{"compound": "tetragonal Zn2Rh4CoTi", "space_group": "P4/mmm", "method": "DFT-r2SCAN", "zinc 3d occupation number per atom": 10, "Zn 3d-band center vs. EF (occupied states) [eV]": -7.06}
{"compound": "tetragonal V5SiB2", "space_group": "I4/mcm", "method": "DFT-r2SCAN", "average Bader charge of V [e]": 0.89, "average Bader charge of Si [e]": -1.65, "average Bader charge of B [e]": -1.41}
{"compound": "tetragonal CuFe2Ti3", "space_group": "P4/mmm", "method": "DFT-r2SCAN", "abs. cross section per particle volume (small sphere in water, 400–700 nm) [μm²/μm³]": 12, "abs. cross section per particle volume (small sphere in water, 700–1350 nm) [μm²/μm³]": 5.7}
{"compound": "orthorhombic Ag2IF", "space_group": "Cmce", "method": "r2SCAN+rVV10", "formation energy per atom [eV/atom]": -0.72}
{"compound": "orthorhombic InZn2Sr", "space_group": "Pmma", "method": "DFT-r2SCAN", "electronic density of states at the Fermi level N(EF) [per eV per atom]": 0.42}
{"compound": "trigonal ordered Rb0.5K0.5Se0.5S0.5", "space_group": "P3m1", "method": "r2SCAN+rVV10", "calculated E_gap [eV]": 1.30}
{"compound": "orthorhombic In5Ir2Ba", "space_group": "Immm", "method": "DFT-r2SCAN", "elastic shear modulus [GPa]": 28.5, "Young's modulus E [GPa]": 74.2, "Poisson's ratio (μ)": 0.30, "D_calc [g/cm^3]": 9.33, "B [GPa]": 58.9, "Ranganathan–Ostoja-Starzewski anisotropy index": 0.54}
{"compound": "SrFeGe", "space_group": "P4/nmm", "method": "DFT-r2SCAN", "stiffness coefficient c11 [GPa]": 114, "stiffness coefficient c12 [GPa]": 17.3, "stiffness coefficient c13 [GPa]": 34.5, "stiffness coefficient c33 [GPa]": 55.1, "stiffness coefficient c44 [GPa]": 32.5, "stiffness coefficient c66 [GPa]": 48.2}